Calculated properties

Compound; Symmetry; Theory; Result
trigonal InSiSe3; P-31m, No. 162; r2SCAN; "ionisation energy of a hydrogen-like donor 19.7 meV; orbit radius of a donor electron in the hydrogenic model 32.3 angstrom; static dielectric constant for point-charge screening 11.5"
NaLiBeF4; Pnma; HSE06; theoretical min. direct gap 9.97 eV